At the transition-state theory on HSE06-D3(BJ)//r2SCAN+rVV10 level, the reaction Ru(EtCp)2 → C14H17Ru* + H* (by C-H scission; Ru(EtCp)2 = bis(ethylcyclopentadienyl)ruthenium) at a full inhibitor layer of butanethiol (bound by BuSH + OH* → C4H9S* + H2O; 4.1 per nm²) on amorphous MoO3 with 4.1 OH per nm² (a model of molybdenum's native oxide) (1.46 nm² cell, gas at 10 Pa) (remark: not checked against measurements; a higher saddle may lie on the way; a surface atom is drawn up, over an unknown barrier; from a constrained structure, not a true saddle; its electronic state is in doubt; one patch of a glass that a learned potential made; the product can fall back, so it assumes a further step that takes 1 s; with estimated vibrations) shows a log10(r_net / s⁻¹) per site at 150 °C, competing reactions neglected of -19.4, a log10(r_net / s⁻¹) per site at 250 °C, competing reactions neglected of -18.4 and a log10(r_net / s⁻¹) per site at 350 °C, competing reactions neglected of -17.6.

According to transition-state theory on HSE06-D3(BJ)//r2SCAN+rVV10, the reaction O-[C5H13O2Si]* + MoCl5 → O-MoCl4* + [C5H13O2Si]Cl* at a full inhibitor layer of trimethoxy(propyl)silane (bound by Si(nPr)(OMe)3 + H* → SiC5H13O2* + CH4O; 2.3 per nm²), less one molecule per cell, on hydroxylated m-ZrO₂(1̄11) with 4.5 bridging OH/nm² (1.33 nm² cell, gas at 10 Pa) (remark: not checked against measurements; an unconfirmed saddle; other bonds change too; the product can fall back, so it assumes a further step that takes 1 s; with estimated vibrations) has a log10(r_net / s⁻¹) per site at 250 °C, competing reactions neglected of 4.0, a log10(r_net / s⁻¹) per site at 400 °C, competing reactions neglected of 4.1 and a log10(r_net / s⁻¹) per site at 550 °C, competing reactions neglected of 3.7.

At the transition-state theory on optB88-vdW//r2SCAN+rVV10 level, the reaction Ru(cymene)(chd) → Ru(chd)* + cymene* (Ru(cymene)(chd) = (1,3-cyclohexadiene)(p-cymene)ruthenium) at a full inhibitor layer of acetic acid (bound by AcOH → C2H3O2* + ½ H2; 5.6 per nm²) on clean (100) surface of TiN (1.78 nm² cell, gas at 10 Pa) (remark: not checked against measurements; a surface atom is drawn up, over an unknown barrier; from a constrained structure, not a true saddle; its electronic state is in doubt; the final products' energy is unknown; the inhibitors move aside, over an unknown barrier; with estimated vibrations) shows a log10(r_net / s⁻¹) per site at 150 °C, competing reactions neglected of -66.1, a log10(r_net / s⁻¹) per site at 250 °C, competing reactions neglected of -53.9 and a log10(r_net / s⁻¹) per site at 350 °C, competing reactions neglected of -45.7.

At the transition-state theory on rev-vdW-DF2//r2SCAN+rVV10 level, the reaction O-H* + Mo(PhEt)2 → O-Mo(PhEt)(PhEt·H)* (Mo(PhEt)2 = bis(ethylbenzene)molybdenum) on 4H-SiC(0001) with each outermost Si atom capped by a single OH (0.98 nm² cell, gas at 10 Pa) (remark: this method missed its lab check on sticking probabilities; a lower path may exist; an electron probably moves on adsorption; crowded by its periodic images; on the hexagonally stacked one of this polytype's two terraces; the path runs on past a lower product; the product can fall back, so it assumes a further step that takes 1 s; with estimated vibrations) shows a log10(r_net / s⁻¹) per site at 150 °C, competing reactions neglected of -30.8, a log10(r_net / s⁻¹) per site at 250 °C, competing reactions neglected of -27.6, a log10(r_net / s⁻¹) per site at 350 °C, competing reactions neglected of -25.4 and a log10(r_net / s⁻¹) per site at 450 °C, competing reactions neglected of -23.8.

According to transition-state theory on optB88-vdW//r2SCAN+rVV10, the reaction N-H* + Ru(EtCp)2 → N-Ru(EtCp)* + EtCpH (Ru(EtCp)2 = bis(ethylcyclopentadienyl)ruthenium) at a full inhibitor layer of pinacolborane (bound by HBpin + H* → BC6H12O2* + H2; 1.7 per nm²) on amorphous Si₃N₄ film surface with NH₂ and NH site densities of 4.3 and 4.3 nm⁻², respectively (1.16 nm² cell, gas at 10 Pa) (remark: not checked against measurements; its edge-sharing tetrahedra may be unusually reactive; one patch of a glass that a learned potential made; the slab has a lower form; with estimated vibrations) has a log10(r_net / s⁻¹) per site at 150 °C, competing reactions neglected of -21.8, a log10(r_net / s⁻¹) per site at 250 °C, competing reactions neglected of -16.9 and a log10(r_net / s⁻¹) per site at 350 °C, competing reactions neglected of -13.7.

According to transition-state theory on optB88-vdW//r2SCAN+rVV10, the reaction [C4H10O3P]H* + HfCl4 → [C4H10O3P]HfCl3* + HCl at a full inhibitor layer of butylphosphonic acid (bound by BuPO3H2 → PC4H10O3* + ½ H2; 5.7 per nm²), less one molecule per cell, on clean Ru(0001) (1.57 nm² cell, gas at 10 Pa) (remark: not checked against measurements; a higher saddle may lie on the way; from a constrained structure, not a true saddle; the reference layer relaxed to a lower form; the top may be a constrained point on the way into the layer; with estimated vibrations) has a log10(r_net / s⁻¹) per site at 150 °C, competing reactions neglected of -11.5, a log10(r_net / s⁻¹) per site at 250 °C, competing reactions neglected of -9.3 and a log10(r_net / s⁻¹) per site at 350 °C, competing reactions neglected of -7.9.

At the transition-state theory on r2SCAN+rVV10 level, the reaction [C4H9S]* + Ru(tmm)(CO)3 → [C4H9S]Ru(tmm)(CO)2* + CO (Ru(tmm)(CO)3 = tricarbonyl(trimethylenemethane)ruthenium) at a full inhibitor layer of butanethiol (bound by BuSH + OH* → C4H9S* + H2O; 5.8 per nm²), less one molecule per cell, on hexagonal-phase La₂O₃(0001) hydroxylated to 10.0 OH groups/nm² (1.20 nm² cell, gas at 10 Pa) (remark: not checked against measurements; a higher saddle may lie on the way; a spectator ligand has slipped on or left its metal; an unconfirmed saddle; other bonds change too; the slab has a lower form; the surface has many forms, and lower ones may exist; with estimated vibrations) shows a log10(r_net / s⁻¹) per site at 150 °C, competing reactions neglected of -33.7, a log10(r_net / s⁻¹) per site at 250 °C, competing reactions neglected of -27.5 and a log10(r_net / s⁻¹) per site at 350 °C, competing reactions neglected of -23.3.

According to transition-state theory on ωB97M-V//r2SCAN+rVV10, the reaction O-H* + CoCp(CO)2 → O-Co(CO)2* + CpH (CoCp(CO)2 = dicarbonyl(cyclopentadienyl)cobalt) at a full inhibitor layer of bis(dimethylamino)dimethylsilane (bound by SiMe2(NMe2)2 + H* → SiC4H12N* + C2H7N; 2.1 per nm²), less one molecule per cell, on amorphous SiO₂ with 4.1 OH/nm² (1.45 nm² cell, gas at 10 Pa) (remark: not checked against measurements; one patch of a glass that a learned potential made; the reference layer relaxed to a lower form; the slab has a lower form; with estimated vibrations) has a log10(r_net / s⁻¹) per site at 150 °C, competing reactions neglected of -19.8, a log10(r_net / s⁻¹) per site at 250 °C, competing reactions neglected of -16.1 and a log10(r_net / s⁻¹) per site at 350 °C, competing reactions neglected of -13.5.

According to transition-state theory on optB88-vdW//r2SCAN+rVV10, the reaction MoO2Cl2 → MoOCl2* + O* at a full inhibitor layer of (dimethylamino)trimethylsilane (bound by SiMe3(NMe2) → SiC5H14N* + ½ H2; 0.9 per nm²) on NiSi(010) without adsorbates, in the Pnma convention that takes b as the shortest axis (1.13 nm² cell, gas at 10 Pa) (remark: not checked against measurements; from a constrained structure, not a true saddle; the product can fall back, so it assumes a further step that takes 1 s; the slab has a lower form; with estimated vibrations) has a log10(r_net / s⁻¹) per site at 250 °C, competing reactions neglected of 2.7, a log10(r_net / s⁻¹) per site at 400 °C, competing reactions neglected of 2.1 and a log10(r_net / s⁻¹) per site at 550 °C, competing reactions neglected of 1.5.

At the transition-state theory on r2SCAN+rVV10 level, the reaction MoO2(acac)2 → C10H13MoO6* + H* (by C-H scission; MoO2(acac)2 = bis(acetylacetonato)dioxomolybdenum) at a full inhibitor layer of butanethiol (bound by BuSH → C4H9S* + ½ H2; 6.1 per nm²), less one molecule per cell, on clean W(110) (1.48 nm² cell, gas at 10 Pa) (remark: not checked against measurements; an unconfirmed saddle; assumes that the H is carried off; the reference layer relaxed to a lower form; with estimated vibrations) shows a log10(r_net / s⁻¹) per site at 150 °C, competing reactions neglected of -12.0, a log10(r_net / s⁻¹) per site at 250 °C, competing reactions neglected of -10.8 and a log10(r_net / s⁻¹) per site at 350 °C, competing reactions neglected of -10.0.

At the transition-state theory on rev-vdW-DF2//r2SCAN+rVV10 level, the reaction MoO2Cl2 → MoO2Cl* + Cl* at a full inhibitor layer of aniline (bound by aniline → C6H6N* + H*; 1.7 per nm²) on adsorbate-free amorphous HfO₂ (1.19 nm² cell, gas at 10 Pa) (remark: not checked against measurements; from a constrained structure, not a true saddle; in the adsorbed product the ligand only bridges to the surface; no saddle was found; one patch of a glass that a learned potential made; the product can fall back, so it assumes a further step that takes 1 s; with estimated vibrations) shows a log10(r_net / s⁻¹) per site at 250 °C, competing reactions neglected of -5.7, a log10(r_net / s⁻¹) per site at 400 °C, competing reactions neglected of -7.4 and a log10(r_net / s⁻¹) per site at 550 °C, competing reactions neglected of -8.4.

At the transition-state theory on rev-vdW-DF2//r2SCAN+rVV10 level, the reaction [C8H17O3P]H* + MoCl5 → [C8H17O3P]MoCl4* + HCl at a full inhibitor layer of octylphosphonic acid (bound by OctPO3H2 → PC8H18O3* + ½ H2; 5.9 per nm²), less one molecule per cell, on clean Mo(110) (1.54 nm² cell, gas at 10 Pa) (remark: not checked against measurements; a higher saddle may lie on the way; each molecule is taken to wait as the bound ion; from a constrained structure, not a true saddle; the adsorbed precursor is ionized, so this holds only at about one per cell; the reference layer relaxed to a lower form; with estimated vibrations) shows a log10(r_net / s⁻¹) per site at 250 °C, competing reactions neglected of -5.0, a log10(r_net / s⁻¹) per site at 400 °C, competing reactions neglected of -3.9 and a log10(r_net / s⁻¹) per site at 550 °C, competing reactions neglected of -3.3.

At the transition-state theory on r2SCAN+rVV10 level, the reaction HfCp(NMe2)3 → Hf(C5H5)(NMe2)2* + NMe2* (HfCp(NMe2)3 = (cyclopentadienyl)tris(dimethylamido)hafnium) at a full inhibitor layer of butanoic acid (bound by nPrCOOH → C4H7O2* + ½ H2; 6.1 per nm²) on bare Cu(111) (1.48 nm² cell, gas at 10 Pa) (remark: not checked against measurements; a structure isn't fully relaxed; a surface atom is drawn up, over an unknown barrier; from a constrained structure, not a true saddle; its electronic state is in doubt; the final products' energy is unknown; with estimated vibrations) shows a log10(r_net / s⁻¹) per site at 150 °C, competing reactions neglected of -45.0, a log10(r_net / s⁻¹) per site at 250 °C, competing reactions neglected of -37.4 and a log10(r_net / s⁻¹) per site at 350 °C, competing reactions neglected of -32.3.

According to transition-state theory on rev-vdW-DF2//r2SCAN+rVV10, the reaction O-H* + HfCl4 → O-HfCl3* + HCl at a full inhibitor layer of (dimethylamino)trimethylsilane (bound by SiMe3(NMe2) + H* → SiC3H9* + C2H7N; 2.8 per nm²), less one molecule per cell, on wurtzite-type CoO(0001) surface with a bridging OH coverage of 5.7 nm⁻² (model of the native oxide of Co) (1.40 nm² cell, gas at 10 Pa) (remark: not checked against measurements; from a constrained structure, not a true saddle; the products lie above the transition state; this method nearly closes the oxide's gap; with estimated vibrations) has a log10(r_net / s⁻¹) per site at 150 °C, competing reactions neglected of 0.8, a log10(r_net / s⁻¹) per site at 250 °C, competing reactions neglected of 3.5 and a log10(r_net / s⁻¹) per site at 350 °C, competing reactions neglected of 4.1.

According to transition-state theory on rev-vdW-DF2//r2SCAN+rVV10, the reaction Ru(tmm)(CO)3 → C7H5O3Ru* + H* (by C-H scission; Ru(tmm)(CO)3 = tricarbonyl(trimethylenemethane)ruthenium) at a full inhibitor layer of butylphosphonic acid (bound by BuPO3H2 → PC4H10O3* + ½ H2; 5.4 per nm²), less one molecule per cell, on clean Co(0001) (1.47 nm² cell, gas at 10 Pa) (remark: not checked against measurements; an unconfirmed saddle; assumes that the H is carried off; the inhibitors move aside, over an unknown barrier; the top may be a constrained point on the way into the layer; with estimated vibrations) has a log10(r_net / s⁻¹) per site at 150 °C, competing reactions neglected of -24.5, a log10(r_net / s⁻¹) per site at 250 °C, competing reactions neglected of -20.1 and a log10(r_net / s⁻¹) per site at 350 °C, competing reactions neglected of -17.1.

At the transition-state theory on optB88-vdW//r2SCAN+rVV10 level, the reaction O-H* + HfCp(NMe2)3 → O-Hf(NMe2)3* + CpH (HfCp(NMe2)3 = (cyclopentadienyl)tris(dimethylamido)hafnium) on amorphous InGaZnO4 with 6.9 OH per nm² (1.16 nm² cell, gas at 10 Pa) (remark: r2SCAN+rVV10 missed its lab check on sticking probabilities; a higher saddle may lie on the way; crowded by its periodic images; one patch of a glass that a learned potential made; the slab has a lower form) shows a log10(r_net / s⁻¹) per site at 150 °C, competing reactions neglected of 4.1, a log10(r_net / s⁻¹) per site at 250 °C, competing reactions neglected of 4.1, a log10(r_net / s⁻¹) per site at 350 °C, competing reactions neglected of 4.0 and a log10(r_net / s⁻¹) per site at 450 °C, competing reactions neglected of 4.0.